First-principles data

v2-sregTM run on AuPd₄Fe in Pmmm, orthorhombic finished: calculated energy gap = 0.0 eV
HSE run on Ti₂ZrYP₂ in I4mm, tetragonal, at the lattice parameters of ScZrTi₂P₂ finished: calculated energy gap = 0.0 eV
LDA run on Zn₂Au₂MgBa in P-3m1, trigonal finished: calculated energy gap = 0.0 eV
SOGGA11 run on B3 beryllium selenide, at a pressure of 10 GPa finished: calculated energy gap = 1.9 eV; vs experimental value: BeSe (F-43m) at ambient pressure: band gap = 4.2 eV
HSE run on NbHf₃CN₃ in P3m1, trigonal finished: calculated energy gap = 0.0 eV
HISS+SOC run on Ga6AlAsSb6 in Imm2, -1% uniaxial strain along [100] finished: calculated energy gap = 1.1 eV
r2SCAN+rVV10 run on In₂ScYN₄ in C2/m, monoclinic finished: calculated energy gap = 2.4 eV
WC run on GeSi₅C₆ in Pmm2, orthorhombic, at the lattice parameters of SnSi₅C₆ finished: calculated energy gap = 1.3 eV